{"compound": "Mg5Y3", "space_group": "I4/mmm", "method": "vdW-DF2", "electronic density of states near the Fermi level (within about 0.2 eV) [states/eV per atom]": 0.829}
{"compound": "rutile-type IrO2", "system": "+1.12% shear strain between [100] and [001]", "method": "LDA", "electronic density of states near the Fermi level (within about 0.2 eV) [states/eV per atom]": 0.481}
{"compound": "tetragonal Fe-Ir-Ga compound Fe3Ir4Ga", "space_group": "P4/mmm, no. 123", "method": "WC", "electronic density of states near the Fermi level (within about 0.2 eV) [states/eV per atom]": 0.997, "spin polarisation in the vicinity of the Fermi level [%]": -27.80, "maximum spin magnetic moment on a single atom [μ_B]": 3.098}
{"compound": "orthorhombic Au-Zn-Al compound Au5ZnAl2", "space_group": "Cmmm, no. 65", "method": "HSE06", "electronic density of states near the Fermi level (within about 0.2 eV) [states/eV per atom]": 0.161}
{"compound": "LiIrBi2O6", "space_group": "R3", "system": "-1.2% biaxial strain in the (11-20) plane", "method": "mBEEF", "electronic density of states near the Fermi level (within about 0.2 eV) [states/eV per atom]": 0.414}
{"compound": "hexagonal Hf-Cu-Ni-Al compound HfCuNiAl", "space_group": "P63mc, no. 186", "method": "WC", "electronic density of states near the Fermi level (within about 0.2 eV) [states/eV per atom]": 0.566}
{"compound": "TiTa2Nb5", "space_group": "I4/mmm", "method": "r2SCAN", "electronic density of states near the Fermi level (within about 0.2 eV) [states/eV per atom]": 1.540}
{"compound": "trigonal Mg-Zn-In-Sn compound MgZnInSn", "space_group": "P3m1, no. 156", "method": "SOGGA", "electronic density of states near the Fermi level (within about 0.2 eV) [states/eV per atom]": 0.402, "mean carrier speed at the Fermi energy [10⁵ m/s]": 8.760}
{"compound": "rocksalt TiN", "method": "PBEsol", "electronic density of states near the Fermi level (within about 0.2 eV) [states/eV per atom]": 0.404, "mean carrier speed at the Fermi energy [10⁵ m/s]": 7.266}
{"compound": "orthorhombic Nb-Cu compound NbCu2", "space_group": "Immm, no. 71", "method": "PBEsol", "remark": "doubtful: the k-mesh, or the interpolation on it, may be too coarse", "electronic density of states near the Fermi level (within about 0.2 eV) [states/eV per atom]": 0.552, "mean carrier speed at the Fermi energy [10⁵ m/s]": 3.962}
{"compound": "TiS2", "space_group": "P42/mnm", "system": "at 4 GPa", "method": "PBEsol", "electronic density of states near the Fermi level (within about 0.2 eV) [states/eV per atom]": 0.148}
{"compound": "orthorhombic strontium iridium boride SrIr2B2", "space_group": "Fddd, no. 70", "method": "HSE06", "electronic density of states near the Fermi level (within about 0.2 eV) [states/eV per atom]": 0.111}
{"compound": "tetragonal Ti-Ni-Ag compound TiNiAg", "space_group": "I4mm, no. 107", "method": "LAK", "electronic density of states near the Fermi level (within about 0.2 eV) [states/eV per atom]": 0.363, "mean carrier speed at the Fermi energy [10⁵ m/s]": 4.271}
{"compound": "HfTaGaC", "space_group": "P-3m1", "system": "-1% biaxial strain in the (11-20) plane", "method": "r2SCAN", "electronic density of states near the Fermi level (within about 0.2 eV) [states/eV per atom]": 0.280, "energy relative to the unstrained structure [meV atom⁻¹]": 3.475, "mean in-plane stress σ∥ (positive = tensile) [GPa]": -3.720}
{"compound": "tetragonal Hf-Ti-Al compound Hf2TiAl", "space_group": "P4/mmm, no. 123", "method": "rev-vdW-DF2", "electronic density of states near the Fermi level (within about 0.2 eV) [states/eV per atom]": 0.864, "mean carrier speed at the Fermi energy [10⁵ m/s]": 2.314}
{"compound": "tetragonal Sc-Nb-Mo-Ga compound ScNbMoGa", "space_group": "P4mm, no. 99", "method": "HISS", "electronic density of states near the Fermi level (within about 0.2 eV) [states/eV per atom]": 0.467, "mean carrier speed at the Fermi energy [10⁵ m/s]": 4.323}
{"compound": "Al", "space_group": "Pm-3n", "method": "PBEsol+D3(BJ)", "electronic density of states near the Fermi level (within about 0.2 eV) [states/eV per atom]": 0.393}
{"compound": "rhombohedral Sn3Ge3Pb2", "space_group": "R3m, no. 160", "method": "r2SCAN", "electronic density of states near the Fermi level (within about 0.2 eV) [states/eV per atom]": 0.104}
{"compound": "cubic hafnium indium nitride HfIn3N4", "space_group": "Pm-3m, no. 221", "method": "PBEsol", "electronic density of states near the Fermi level (within about 0.2 eV) [states/eV per atom]": 0.260}
{"compound": "monoclinic titanium tantalum niobium carbide Ti2TaNbC4", "space_group": "P2/m, no. 10", "method": "HSE06", "electronic density of states near the Fermi level (within about 0.2 eV) [states/eV per atom]": 0.253}
{"compound": "Bi2O2Te", "space_group": "I4/mmm", "system": "+0.8% biaxial strain in the (001) plane", "method": "PBEsol", "electronic density of states near the Fermi level (within about 0.2 eV) [states/eV per atom]": 0.057, "energy relative to the unstrained structure [meV atom⁻¹]": 1.345, "mean in-plane stress σ∥ (positive = tensile) [GPa]": 1.355}
{"compound": "rhombohedral Ti-W compound Ti2W5", "space_group": "R-3m, no. 166", "method": "LDA", "electronic density of states near the Fermi level (within about 0.2 eV) [states/eV per atom]": 0.834}
{"compound": "delta-AuSn", "system": "-0.5% uniaxial strain along [11-20]", "method": "SOGGA", "electronic density of states near the Fermi level (within about 0.2 eV) [states/eV per atom]": 0.318, "mean carrier speed at the Fermi energy [10⁵ m/s]": 11.31}
{"compound": "hexagonal tin selenide SnSe2", "space_group": "P63/mmc, no. 194", "method": "HLE17", "electronic density of states near the Fermi level (within about 0.2 eV) [states/eV per atom]": 0.434}
{"compound": "CuAl2-type CuIn2", "space_group": "I4/mcm, no. 140", "method": "optB86b-vdW", "electronic density of states near the Fermi level (within about 0.2 eV) [states/eV per atom]": 0.383}
{"compound": "orthorhombic tungsten boride WB", "space_group": "Cmcm, no. 63", "system": "on the lattice of CrB", "method": "r2SCAN", "electronic density of states near the Fermi level (within about 0.2 eV) [states/eV per atom]": 0.280, "mean carrier speed at the Fermi energy [10⁵ m/s]": 8.878}
{"compound": "Cu2Ga2S5", "space_group": "P-3m1", "system": "on the lattice of Mn2Ga2S5", "method": "r2SCAN", "remark": "doubtful", "electronic density of states near the Fermi level (within about 0.2 eV) [states/eV per atom]": 0.490}
{"compound": "rhombohedral platinum sulfide Pt3S2", "space_group": "R32, no. 155", "method": "LDA", "electronic density of states near the Fermi level (within about 0.2 eV) [states/eV per atom]": 0.330}
{"compound": "cubic lead tungsten fluoride PbWF6", "space_group": "Fm-3m, no. 225", "system": "on the lattice of CaWF6", "method": "r2SCAN", "remark": "doubtful: the average over energy may be far from the value at the Fermi level itself, and can even change the other way", "electronic density of states near the Fermi level (within about 0.2 eV) [states/eV per atom]": 1.920}
{"compound": "trigonal lanthanum indium germanide LaIn2Ge2", "space_group": "P-3m1, no. 164", "method": "HSE06", "electronic density of states near the Fermi level (within about 0.2 eV) [states/eV per atom]": 0.314}
{"compound": "Co4CuAgAl2", "space_group": "Cmmm", "system": "+3% biaxial strain in the (001) plane", "method": "PBEsol+SOC", "electronic density of states near the Fermi level (within about 0.2 eV) [states/eV per atom]": 1.470, "maximum spin magnetic moment on a single atom [μ_B]": 1.198, "magnitude of the largest atomic orbital magnetic moment [μ_B]": 0.109}
{"compound": "orthorhombic Mo-Ga compound MoGa", "space_group": "Cmcm, no. 63", "method": "HSE12", "electronic density of states near the Fermi level (within about 0.2 eV) [states/eV per atom]": 0.542, "mean carrier speed at the Fermi energy [10⁵ m/s]": 5.037}